First-principles data

When AlN₂Nb (space group P3̄m1) is calculated with MACE-MPA-0 (machine-learned potential), the enthalpy of formation is -1.0 eV atom⁻¹.
When neutral V_{Zr} in HfO₄Zr (space group P4̄m2) (24-atom supercell, elemental reference states) is calculated with MACE-MPA-0+D3(BJ) (machine-learned potential), the E_form is 16.1 eV.
We ran r²SCAN on GeO₆Si₂ (space group C222) (remark: doubtful: the cell and its end members may not have kept one structure) and found that its energy of mixing ΔE_mix (reference states: SiO₂ and GeO₂, both in space group P6222) is 3.655 meV/atom.
We ran GGA-PBE on O₄TaV (space group Pmn2₁) and found that its calculated electronic band gap is 0.0 eV.
When a 2D sheet of GaInSe₂ is calculated with GGA-PBEsol, the calculated electronic band gap is 1.7 eV.
When a (100) slab of AsIn₃P₂ (space group Imm2) (8.3 Å thin film) is calculated with DFT-LDA, the E_vac − E_CBM is 4.2 eV.
When neutral V_{In} (site 3 of 3) in AlIn₃O₆ (space group R3) (40-atom simulation cell) is calculated with GGA-PBE, the average outward movement of the atoms coordinating the defect site is 0.170 angstrom and the largest host-atom relaxation distance is 0.212 angstrom.
When Th₃Y (space group Pm3̄m) is calculated with r²SCAN (remark: doubtful), the average v_F is 3.618 10⁵ m/s.